Calculated properties

We ran LAK on r2SCAN geometries on substitutionally W-doped Zn$_2$SnO$_4$ (P$_{4122}$) (6.25% of Zn sites, 1.5×10²¹ cm⁻³) (periodically repeated neutral dopants, site with 6 O neighbors and point symmetry 2, r2SCAN lattice constants of the pristine host, no SOC) (remark: the same calculation in HSE06 missed its lab check) and found that its c-axis electron conductivity mass of the pristine host under equivalent rigid-band n-type doping is 0.460 m_0 and its in-plane (⊥ c) electron optical mass for the rigid-band host at equal carrier concentration is 0.470 m_0.